Simulation summary

When a Ga atom (bonded to 4 O; 3.45 Å from the defect) at an O vacancy holding one H (charge -1; as H on metal; the missing O was bonded to 3 Ga; nearest metals Ga at 1.7 Å, Ga at 1.7 Å, Ga at 2.0 Å, Ga at 3.3 Å and Ga at 3.3 Å) in amorphous Ga<sub>2</sub>O<sub>3</sub> (a-Ga<sub>2</sub>O<sub>3</sub>) is calculated with DFT (r2SCAN) (remark: not checked against measurements; a learned potential made the glass; metals trap two of the electrons; without the cell's charged background, about 0.2 eV higher per unit of positive charge; with the core hole its sign may differ), the initial-state contribution to the Ga 1s binding energy shift from the average over Ga atoms in the defect-free film is -0.37 eV and the initial-state Ga 1s core-level binding energy shift relative to the same atom in the defect-free structure is -0.08 eV. We ran DFT (r2SCAN) on a Ga atom (bonded to 4 O; 3.91 Å from the defect) (the lower in shift of 2 such) at an O vacancy (charge +2; the missing O was bonded to 3 Ga; nearest metals Ga at 1.9 Å, Ga at 1.9 Å, Ga at 2.0 Å, Ga at 3.5 Å and Ga at 3.6 Å) in indium gallium oxide (amorphous, 1 In per 5 Ga) (remark: not checked against measurements; a learned potential made the glass; without the cell's charged background, about 0.2 eV higher per unit of positive charge; with the core hole its sign may differ) and found that its initial-state contribution to the Ga 1s binding energy shift from the average over Ga atoms in the defect-free film is 0.18 eV and its initial-state Ga 1s core-level binding energy shift relative to the same atom in the defect-free structure is -0.07 eV. We ran DFT (r2SCAN) on a Ga atom (bonded to 5 O; 3.27 Å from the defect) at an O vacancy holding one H (charge -1; as H on metal; the missing O was bonded to 2 In, 1 Ga and 1 Zn; nearest metals Zn at 1.9 Å, In at 2.3 Å, In at 2.3 Å, Ga at 2.5 Å and In at 3.4 Å) in amorphous In-Ga-Zn oxide (In:Ga:Zn = 1:2:1) (remark: not checked against measurements; a learned potential made the glass; it may ionize in a larger cell; metals trap two of the electrons, and in HSE06 such forms are almost never as stable as charge +1; without the cell's charged background, about 0.2 eV higher per unit of positive charge; with the core hole its sign may differ) and found that its initial-state contribution to the Ga 1s binding energy shift from the average over Ga atoms in the defect-free film is -0.23 eV and its initial-state Ga 1s core-level binding energy shift relative to the same atom in the defect-free structure is -0.09 eV. When a Ga atom (bonded to 4 O; 3.12 Å from the defect) at an O vacancy (charge +2; the missing O was bonded to 2 Ga and 2 Zn; nearest metals Ga at 1.7 Å, Zn at 2.1 Å, Ga at 2.5 Å, Zn at 2.7 Å and Ga at 3.1 Å) in low-density non-crystalline InGaZnO<sub>4</sub> (mass density 4.75 g/cm³) is calculated with DFT (r2SCAN) (remark: not checked against measurements; a learned potential made the glass; includes a lasting rearrangement of the glass; without the cell's charged background, about 0.2 eV higher per unit of positive charge; with the core hole its sign may differ), the initial-state contribution to the Ga 1s binding energy shift from the average over Ga atoms in the defect-free film is 0.12 eV and the initial-state Ga 1s core-level binding energy shift relative to the same atom in the defect-free structure is 0.26 eV. When a Ga atom (bonded to 4 O; 1.90 Å from the defect) at an O vacancy (charge +2; the missing O was bonded to 2 Ga and 1 Zn; nearest metals Ga at 1.9 Å, Ga at 2.1 Å, Zn at 2.5 Å, Ga at 3.4 Å and Ga at 3.5 Å) in gallium zinc oxide (amorphous, 2 Ga per 1 Zn) is calculated with DFT (r2SCAN) (remark: not checked against measurements; a learned potential made the glass; without the cell's charged background, about 0.2 eV higher per unit of positive charge; with the core hole its sign may differ), the initial-state contribution to the Ga 1s binding energy shift from the average over Ga atoms in the defect-free film is 0.43 eV and the initial-state Ga 1s core-level binding energy shift relative to the same atom in the defect-free structure is 0.61 eV. We ran DFT (r2SCAN) on a Ga atom (bonded to 4 O; 3.86 Å from the defect) at interstitial H (charge -1; as a hydroxyl; nearest metals Zn at 2.4 Å, Zn at 2.5 Å, Ga at 2.6 Å, Ga at 2.8 Å and Zn at 3.0 Å) in amorphous Ga-Zn oxide (Ga:Zn = 1:1) (remark: not checked against measurements; a learned potential made the glass; metals trap two of the electrons; includes a lasting rearrangement of the glass; without the cell's charged background, about 0.2 eV higher per unit of positive charge; with the core hole its sign may differ) and found that its initial-state contribution to the Ga 1s binding energy shift from the average over Ga atoms in the defect-free film is -0.03 eV and its initial-state Ga 1s core-level binding energy shift relative to the same atom in the defect-free structure is -0.26 eV. When a Ga atom (with a share of the trapped electrons; neighbours O at 1.88, 1.90 and 1.91 Å; nearest metal Zn at 2.42 Å; 4.68 Å from the defect) at interstitial H (charge -1; as a hydroxyl; nearest metals Ga at 2.5 Å, Zn at 2.6 Å, Zn at 2.7 Å, Zn at 2.8 Å and Ga at 2.8 Å) in gallium zinc oxide (amorphous, 1 Ga per 2 Zn) is calculated with DFT (r2SCAN) (remark: not checked against measurements; a learned potential made the glass; metals trap two of the electrons, and in HSE06 such forms are almost never as stable as charge +1; without the cell's charged background, about 0.2 eV higher per unit of positive charge; with the core hole its sign may differ), the initial-state contribution to the Ga 1s binding energy shift from the average over Ga atoms in the defect-free film is -0.06 eV and the initial-state Ga 1s core-level binding energy shift relative to the same atom in the defect-free structure is -0.35 eV. When a Ga atom (with a share of the trapped electrons; neighbours O at 1.87, 1.99 and 2.01 Å; nearest metal Ga at 2.53 Å; 1.18 Å from the defect) at an O vacancy with one H 2.0 Å away (charge -1; as H on metal; the missing O was bonded to 3 Ga; the metals nearest to the vacant site are Ga at 1.2 Å, Ga at 1.5 Å, Ga at 2.9 Å, Ga at 3.3 Å and Ga at 3.5 Å) in amorphous Ga-Zn oxide (Ga:Zn = 5:1) is calculated with DFT (r2SCAN) (remark: not checked against measurements; a learned potential made the glass; metals trap two of the electrons; includes a lasting rearrangement of the glass; without the cell's charged background, about 0.2 eV higher per unit of positive charge; with the core hole its sign may differ), the initial-state contribution to the Ga 1s binding energy shift from the average over Ga atoms in the defect-free film is 0.08 eV and the initial-state Ga 1s core-level binding energy shift relative to the same atom in the defect-free structure is -0.13 eV.